Calculated properties

Compound, Symmetry, Method, Result
ThS, Fm-3m, r²SCAN, hyperbolic bandwidth 0.00 eV; chroma 31; L* 88.4; a* -6; CIELAB b* 30; lowest of the three principal plasma energies 5.83 eV
hexagonal Co3Ni, P63/mmc, r²SCAN, hyperbolic bandwidth 0.00 eV; chroma 2; L* 87; a* -1; CIELAB b* 2; lowest of the three principal plasma energies 6.29 eV
BiSc4Te3, R-3m, r²SCAN, hyperbolic bandwidth 0.00 eV; chroma 4; L* 60; a* 4; CIELAB b* -2; lowest of the three principal plasma energies 3.54 eV
tetragonal Lu11Sn10, I4/mmm, r²SCAN, hyperbolic bandwidth 0.00 eV; chroma 1; L* 77; a* -1; CIELAB b* 1; lowest of the three principal plasma energies 1.52 eV
Ca3Ni2Sn7, Cmmm, r²SCAN+rVV10, hyperbolic bandwidth 0.00 eV; chroma 7; L* 76; a* 5; CIELAB b* -6; lowest of the three principal plasma energies 2.86 eV
monoclinic Cu2ZrTe3, C2/m, r²SCAN+rVV10, hyperbolic bandwidth 0.00 eV; chroma 2; L* 70; a* 0.00; CIELAB b* 2.1; solar absorptance of a flat surface 61 %
orthorhombic Lu3Cu4Si4, Immm, r²SCAN, hyperbolic bandwidth 0.00 eV; chroma 3; L* 75; a* 3; CIELAB b* 1; lowest of the three principal plasma energies 2.55 eV
Ni2MnTe3, P21/m, r²SCAN+rVV10, hyperbolic bandwidth 0.00 eV; chroma 2; L* 69; a* -1; CIELAB b* -2; lowest of the three principal plasma energies 1.75 eV